Compound & Symmetry & System & Method & Remark & Result \\
\hline
PtAl$_2$ & Fm-3m, cubic & cleavage along the (111) plane, fluorite-type structure, cut between atomic planes 1.70 Å apart, with Al outermost on both sides & DFT (r2SCAN) & - & traction (at a rigid opening of 0.15 Å) 11.4 GPa; traction (at a rigid opening of 0.3 Å) 16.7 GPa; traction (at a rigid opening of 0.45 Å) 18.5 GPa; traction (at a rigid opening of 0.51 Å) 18.6 GPa; traction (at a rigid opening of 0.6 Å) 18.4 GPa; traction (at a rigid opening of 0.8 Å) 16.8 GPa \\
clean copper (111) versus OH-terminated amorphous HfO$_2$ (6.7 OH/nm²) & - & initial uptake of HfI4 after the inhibitor (dimethylamino)trimethylsilane (100 Pa; a full layer wherever it stays), precursor at 10 Pa & transition-state theory on r2SCAN+rVV10 (no better than guessing on published processes) & this method missed its lab check on sticking probabilities; first steps on ideal surfaces, not a film's selectivity; one patch of a glass that a learned potential made; this approach missed its lab check on selectivity; uptake on Cu(111) may be too high; uptake on HfO2 is rough & log10 of the uptake rate on Cu(111) over that on HfO2 (150 °C) 5.0; log10 of the uptake rate on Cu(111) over that on HfO2 (250 °C) 5.2 \\